Formula	Symmetry	System	Method	Remark	Result
(CH3)3CNH2 adsorbed on Cu(111)	-	-	detailed balance with unit sticking on r2SCAN+rVV10//rev-vdW-DF2	the same calculation in rev-vdW-DF2 missed its lab check on binding energies	desorption rate constant at 200 °C, log10(k/s⁻¹) 5.8; desorption rate constant at 300 °C, log10(k/s⁻¹) 7.7; desorption rate constant at 400 °C, log10(k/s⁻¹) 9.0
fluorite-type ScH2	Fm-3m	-	PBEsol + Boltzmann transport with electron-phonon scattering	the same calculation in r2SCAN missed its lab check on Hall coefficients for a constant mean free path	weak-field ordinary Hall coefficient at 295 K 1.19 ×10⁻¹⁰ m³/C; 295 K carrier Hall mobility (phonon scattering only) 11 cm²/(V s)
H atom loss from gaseous GeH2I2 to form GeHI2	-	-	CCSD(T)//ωB97X-D3(BJ)	not checked against measurements	BDE(0 K) 3.27 eV
dimerized Si(100)-(2×1) surface saturated with one Cl atom per dimer atom	-	reaction SiH4 → SiH3* + H* (opening one of the surface's Si-Si bonds), lateral cell area: 1.18 nm²	HSE06-D3(BJ)//r2SCAN+rVV10	not checked against measurements	reaction energy to the adsorbed products, relative to the separated reactants 0.38 eV
adlayer of atomic Ti on Si/Ti-terminated C54-TiSi2(131) (axes a < b < c)	-	simulation cell of 1.11 nm² in the surface plane	rev-vdW-DF2	the surface itself rearranges; lies above a mixture of thinner and denser layers in rev-vdW-DF2	work function at an adsorbate density of 3.6 nm⁻² 3.47 eV; mean Bader charge per adsorbate at 3.6 per nm² 0.71 e
adsorbed H2O on the clean p(2×2)-reconstructed Si0.5Ge0.5(100) surface with buckled dimers	-	0.82 intact molecules per nm²	RPA+rSE@PBEsol//r2SCAN+rVV10	this method missed its lab check; one random arrangement of the alloy	Ead (negative values indicate attraction to the surface) -0.84 eV
the gas-phase reaction MoOF4 + SiH(NH2)3 → MoH(OSi(NH2)3)F4	-	second reactant: a molecular model of a hydride on nitride; surface modeled: silicon nitride	ωB97X-D3(BJ)	-	Hirshfeld partial charge on the Mo atom of the first reactant 1.13 e; reacting Si-H bond distance in reactant 2 1.49 Å; Mayer's bond order for the reacting silicon-hydrogen bond in the second-listed reactant 0.95; Hirshfeld atomic charge q(Si) in the second reactant 0.42 e
4H-SiC/SiO2 heterostructure formed on the polar faces (model no. 4)	-	C atom (bonded to 4 Si at 1.88 to 1.90 Å; 6.4 Å into the 4H-SiC from the interface at the Si face (0001) of 4H-SiC) in a stack	HSE06	one small model of the interface	ground-state intrinsic atomic orbital charge q_IAO of C -1.06 e
gas-phase reaction HfBr4 + H2O → HfBr3(OH) + HBr	-	-	transition-state theory on PBE0-D3(BJ)	not checked against measurements; the barrier from the reactants' complex may be much higher	log10 of the effective first-order rate constant in s⁻¹ for 100 Pa of coreactant at 200 °C 1.3; log10 of the effective first-order rate constant in s⁻¹ for 100 Pa of coreactant at 300 °C 1.7; log10 of the effective first-order rate constant in s⁻¹ for 100 Pa of coreactant at 400 °C 2.0
ion-pair production in the gas phase (e + AsFBr → AsF⁺ + Br⁻ + e)	-	-	PBE0-D3(BJ)//ωB97X-D3(BJ)	not checked against measurements	Eth (thermochemical, 0 K) 8.95 eV
splitting of a C6 chain into CCCC and C2 (all adsorbed) on the silicon-terminated (111) face of NiSi2	-	chain-C6: a chain of bare carbon atoms	harmonic transition-state theory on r2SCAN+rVV10//rev-vdW-DF2	the same calculation in rev-vdW-DF2 missed its lab check on barriers; the surface itself rearranges	log10 of the forward rate constant in s⁻¹ at 200 °C -4.7; log10 of the forward rate constant in s⁻¹ at 300 °C -1.4; log10 of the forward rate constant in s⁻¹ at 400 °C 1.0; log10 kb (s⁻¹ per site, unit coverages) at 300 °C 6.1
gaseous Ti(OtBu)	-	name: (tert-butoxo)titanium	ωB97X-D3(BJ)	a ground state's spin is unsure	d(Ti–O) 1.751 Å
interstitial O in a TaN(001)/m-HfO2(001)/TaN(001) stack	-	3.4 Å deep in the electrode from interface 1, areal density 7.5×10¹³ cm⁻²	r2SCAN	one site in one model; includes a wider rearrangement of the stack; not checked against measurements	formation energy with the electron reservoir at the electrode Fermi level and O2 molecules as the atomic reservoir -2.30 eV
SiCl2F2/TaSi2(10-12) (Si-terminated)	-	-	detailed balance with unit sticking on r2SCAN+rVV10//rev-vdW-DF2	the same calculation in rev-vdW-DF2 missed its lab check on binding energies	desorption rate constant at 200 °C, log10(k/s⁻¹) 12.9; desorption rate constant at 300 °C, log10(k/s⁻¹) 13.4; desorption rate constant at 400 °C, log10(k/s⁻¹) 13.7
scission of AlBrCl* into AlCl* and Br* on γ-TiAl(110) terminated by Al	-	-	rev-vdW-DF2	this method puts whole depositions too far uphill	ΔE of reaction with adsorbates at infinite separation 0.21 eV
gas-phase reaction GaMe2(NEt2) → GaMe2(NHEt) + C2H4	-	-	r2SCAN-D4//PBE0-D3(BJ)	not checked against measurements	ΔH_rxn at 298 K 77.9 kJ mol⁻¹
amorphous InGaZnO4	-	O atom (neighbours Ga at 1.89 Å (which has 4 O), Ga at 1.91 Å (4 O), Zn at 2.08 Å (4 O), Zn at 2.14 Å (4 O); 2.8 Å from the defect) at an O vacancy (charge 0; the missing O was bonded to 2 Ga and 1 Zn; nearest metals Ga at 1.3 Å, Zn at 1.9 Å, Ga at 2.5 Å, Ga at 3.1 Å and Zn at 3.4 Å), 1 eV broadening, energy scale calibrated to ZnO's measured peak	r2SCAN with half a core hole	not checked against measurements; a learned potential made the glass	oxygen K-edge photoabsorption cross section at peak 1 of 2 1.53 Mb; maximum cross-section σ_max of O K-edge absorption peak 2 of 2 0.52 Mb
Cl/Mo(110) with 7.2 Cl atoms nm⁻² adsorbed on the originally clean surface	-	lateral cell area of 0.84 nm²	rev-vdW-DF2//r2SCAN+rVV10	r2SCAN+rVV10 missed its lab check on level shifts	work function 4.67 eV; work function change relative to the unmodified surface -0.10 eV
Ba in place of Pb at the 180° domain wall on (100) in tetragonal PbTiO3	-	with a and b clamped to SrTiO3, charge 0, defect at (0, 0, 0) of the non-polar parent's cell, one defect per 65 Å² of wall, wall moving held flat	LDA on r2SCAN+rVV10 geometries	not checked against measurements; may not be converged with the cell's length	barrier to the wall stepping through the defect in the more favorable direction 0.280 eV; harder-direction activation barrier for a domain-wall step across the defect 0.409 eV; overall activation energy for the domain wall to cross the defect, easier direction 0.517 eV; overall activation energy for the domain wall to cross the defect, harder direction 0.520 eV; ΔE‡ for motion of the undefected domain wall, same area of wall 0.360 eV
bare Ru(0001)	-	surface Ru atom (bonded to 9 Ru, and to O of the adsorbate; level with the adsorbate-free surface's top heavy atom; one of 2 alike) beside intact adsorbed MeSO3H, coverage 0.99 per nm²	PBEsol ΔSCF on r2SCAN+rVV10 geometries	its lab check passed, but had no case like this; at best metastable, as a reacted form is lower	Ru 3d5/2 core-level binding energy relative to EF (calibrated against one experimental peak) 279.79 eV; Ru 3d5/2 CLS relative to the substrate component -0.20 eV
TiN	Fm-3m, #225	unsupported 0.21-nm-thick nanosheet with (100) faces, made, 1-atomic-layer slab, [011] transport direction, 300 K	PBEsol on rescaled r2SCAN geometries	not checked against measurements	width-normalised ballistic conductance for a chemical potential shift of -0.2 eV 3.08 G₀/nm; width-normalised ballistic conductance for a chemical potential shift of -0.1 eV 3.45 G₀/nm; width-normalised ballistic conductance for a chemical potential shift of +0.1 eV 3.95 G₀/nm; width-normalised ballistic conductance for a chemical potential shift of +0.2 eV 4.43 G₀/nm
PdAl	P213	(111) top surface, current along [10-1], single crystal with fully diffuse surfaces	r2SCAN + a Boltzmann size-effect model	not checked against measurements; its bulk resistivity comes from a calculation that missed its lab check; leaves out conduction by topological surface states	film resistivity ρ at t = 5 nm, T = 295 K 32.2 micro-ohm cm; film resistivity ρ at t = 10 nm, T = 295 K 22.8 micro-ohm cm; film resistivity ρ at t = 20 nm, T = 295 K 17.7 micro-ohm cm
ordered Hf0.5Zr0.5O2	Pc, #7	Y-on-Hf substitution, total magnetic moment 1 μB for q = 0 and 0 μB for q = -1	r2SCAN	the same atoms are lower as another defect; from an extrapolated curve; such barriers missed their lab check, and real ones can be far lower	classical electron capture barrier at charge 0 from the configuration coordinate diagram 1.90 eV
a-SiCN:H with 39 at.% H (modeled as Si36N22C28H54)	-	reaction Si-N + H2 → Si-H + H-N of one molecule with one Si-N bond, for scission of one 1.75 Å bond chosen for a low saddle-point energy, between the attacked Si (bonded to 2 N, 2 C) and the leaving N (bonded to 1 H, 2 Si, at 108° and 115° to the bond)	r2SCAN on r2SCAN+rVV10 geometries	not checked against measurements; the glass is a bond-switching model	initial-state energy (molecule next to the bond) referenced to the free gas and the bare glass -0.02 eV
Pca21-phase HfO2 doped with 12.5% Gd and 6.25% Ge (cation-site basis) and containing 3.12% compensating O vacancies (O-site basis)	-	zero external stress, one Hf26Gd4Ge2O62 SQS supercell, one domain, index 1 for the long axis and 3 for the polar axis, pointing along P relative to fluorite	r2SCAN+rVV10	-	clamped-ion term e33^(0) 0.49 C/m2; e33 (internal-strain contribution) -1.19 C/m2; elastic stiffness coefficient C33, clamped-ion contribution 431 GPa
loss of SH from SeCl(SH) to give SeCl in the gas phase	-	-	CCSD(T)//ωB97X-D3(BJ)	not checked against measurements	BDE(0 K) 2.34 eV
sinoite (Si2N2O)	-	Fe-on-Si substitution, charge 0, spin 2, about C1 symmetry, nucleus: N with 2 Si at 1.73 Å and 1 Fe at 1.81 Å, 1.81 Å from the atom with the most spin	r2SCAN on HSE06 geometries	in a test radical the isotropic part was over 25% off the all-electron value	a_iso(¹⁴N) 4.13 MHz; b(¹⁴N) in A∥ = a + 2b -2.03 MHz
polar orthorhombic Hf0.5Zr0.5O2 (space group 29) with a cation-site Ti fraction of 9.38%	-	stress-free, one SQS (Zr15Hf14Ti3O64), homogeneous switching, polar layers become spacers and spacers become polar	r2SCAN+rVV10	another path to the same state is lower	average volume per cation in the transition-state structure 35.21 Å^3; calculated energy band gap (at the transition state) 3.84 eV
a 4-atom W cluster on bare monoclinic HfO2(-111)	-	lowest form found, unreacted with the surface	HSE06+D3(BJ)//r2SCAN+rVV10	the same calculation in r2SCAN+rVV10 missed its lab check; rests on an intact structure that is metastable against reacting with the surface	energy gain per atom on clustering of isolated adatoms (positive if clustering is favourable) 2.79 eV; energy cost of dividing into two surface-bound clusters with 2 and 2 atoms 4.99 eV
amorphous SiO2 with a surface Si-CH3 density of 4.1 nm⁻²	-	surface Si atom (bonded to 3 O, and to C of the adsorbate; 1.9 Å below the adsorbate-free surface's top heavy atom) beside reacted C2H4 (turned into C3H7 (with CH3 from the slab, on Si)), surface coverage 0.69 nm⁻²	HSE06 ΔSCF on r2SCAN+rVV10 geometries	its lab check passed, but had no case like this; one small patch, and a learned potential made the glass; other products may be lower	binding energy Eb of the silicon 2p3/2 level with respect to the vacuum level of the surface without adsorbates (calibrated to one measured line) 107.39 eV; Si 2p3/2 CLS relative to the substrate component -0.71 eV
polar orthorhombic HfO2 (space group 29) with a cation-site Ce fraction of 25%	-	zero external stress, one Hf24Ce8O64 SQS supercell, one domain, index 1 for the long axis and 3 for the polar axis, pointing along P relative to fluorite	r2SCAN+rVV10	not checked against measurements	piezoelectric coefficient e33 -1.46 C/m2; piezoelectric coefficient e31 -0.94 C/m2; piezoelectric coefficient e32 -1.19 C/m2; piezoelectric coefficient e15 -0.08 C/m2; piezoelectric coefficient e24 0.67 C/m2
rutile modification of TiO2	-	(100) film strained 50% of the way to the lattice of SnO2, space group Pnn2	DD-PBE0 on r2SCAN+rVV10 geometries	not checked against measurements	calculated energy band gap 3.20 eV